Computed values

transition-state theory on optB88-vdW//r2SCAN+rVV10 (no better than guessing on published processes) gives the initial uptake of tetrakis(dimethylamido)hafnium after the inhibitor trimethoxy(propyl)silane (100 Pa; a full layer wherever it stays) on bare W(110) versus amorphous Si3N4 with 4.3 NH2 and 4.3 NH per nm² (precursor at 10 Pa) (remark: r2SCAN+rVV10 missed its lab check on sticking probabilities; first steps on ideal surfaces, not a film's selectivity; one patch of a glass that a learned potential made; the slab has a lower form; this approach missed its lab check on selectivity) a log10 of the relative uptake rate on W(110) versus Si3N4 at 150 °C of -14.5.